{"formula": "Cs₂GeCl₅I", "sg": "No. 107", "xc": "DFT (PBEsol)", "lowest ω_opt(Γ) (< 0 if imaginary) [cm-1]": 36.24}
{"formula": "CsHI₂", "sg": "No. 140", "xc": "DFT (r2SCAN)", "lowest ω_opt(Γ) (< 0 if imaginary) [cm-1]": 18.66, "mean clamped-ion dielectric constant": 3.067, "n_avg (long-wavelength limit, mean over directions)": 1.751, "birefringence (ne − no)": -0.215}
{"formula": "HfAlC2", "sg": "P4/mmm", "xc": "HISS", "lowest ω_opt(Γ) (< 0 if imaginary) [cm-1]": 193.1}
{"formula": "ordered Ge₀.₇₅Sn₀.₂₅", "sg": "No. 156", "xc": "DFT (PBEsol)", "lowest ω_opt(Γ) (< 0 if imaginary) [cm-1]": 29.79}